First-principles data

BLYP+D3(BJ) predicts that Si replacing P in B1 P1 (space group I4̄m2) (+1.6% (001) epitaxial strain, dopant fraction 1/16) (remark: doubtful: it includes the strain energy of another functional's geometry) has a substitution energy of 1.9 eV.

PBEsol predicts that F substituting for O (next to 1 Ir and 2 Pt) in IrPtO4 (space group Cmmm) (1 in 16) has a substitution energy of 0.3 eV.

r2SCAN predicts that Ag replacing Li in α-LiSiNO (substituted fraction x = 1/8) (remark: doubtful: it includes the strain energy of another functional's geometry) has a substitution energy of 4.1 eV.

optB88-vdW predicts that Ga substituting for Si (site 5 of 5) in Ge3Si5 (space group Pm) (1 in 20) (remark: doubtful: it includes the strain energy of another functional's geometry) has a substitution energy of 0.4 eV.

LAK predicts that Zr replacing Ti in ordered Hf₀.₇₅Ti₀.₂₅N (space group Pm3̄m) (substituted fraction x = 1/4) (remark: doubtful: it includes the strain energy of another functional's geometry) has a substitution energy of 0.0 eV.

revTPSS gives Zn replacing B in Al1 B1 Sb2 (space group R3m) (substituted fraction x = 1/7) (remark: doubtful: it includes the strain energy of another functional's geometry) a substitution energy of -1.7 eV.

PET-OMAD-S (machine-learned potential) gives S replacing C in C1 Mg1 Ni3 (space group Pm3̄m) (substituted fraction x = 1/8) a substitution energy of -0.3 eV.

PBEsol gives Ge replacing Al in ordered BeIr₂Ga₀.₅Al₀.₅ (space group R3̄m) (substituted fraction x = 1/4) a substitution energy of 0.9 eV.